crystal, case, method, remark, result
amorphous In-Ga-Zn-O (In:Ga:Zn = 2:1:1), "O atom (bonded to 2 In and 1 Ga; 3.73 Å from the defect) at an O vacancy (charge 0; the missing O was bonded to 2 In and 1 Ga; nearest metals Ga at 1.6 Å, In at 1.9 Å, In at 2.6 Å, Zn at 2.7 Å and Zn at 2.9 Å)", HSE06 on r²SCAN geometries, such values missed their lab check; a learned potential made the glass, ¹⁷O QCC (C_Q) 6.27 MHz
"SiH3/NiSi(010) adlayer (Ni/Si-terminated substrate, axes b < a < c)", supercell area of 1.16 nm², rev-vdW-DF2, the surface itself rearranges; at best metastable in rev-vdW-DF2, Φ at 8.7 adsorbates per nm² 4.63 eV; average Bader charge per adsorbate at a coverage of 8.7 nm⁻² -0.09 e
amorphous In2O3, "O atom (bonded to 3 In; 3.07 Å from the defect) (the lower in coupling of 2 such) at an O vacancy holding one H (charge +1; as H on metal; the missing O was bonded to 4 In; nearest metals In at 1.9 Å, In at 2.2 Å, In at 2.3 Å, In at 2.5 Å and In at 3.7 Å)", r2SCAN, such values missed their lab check; a learned potential made the glass, ¹⁷O QCC (C_Q) 3.81 MHz; EFG asymmetry parameter η 0.27
"aqueous Si(OH)2-Si + H2O reaction (Si–Si cleavage, (100)-like edge of the H-capped Si10 cage)", "+3 explicit H2O, pure H2O, direct, no adduct, not the lowest path found", LC-ωPBE-D3(BJ)/SMD//B3LYP-D4, this method missed its lab check, largest free energy barrier at 25 °C measured from the reactants or any preceding minimum 93.8 kJ/mol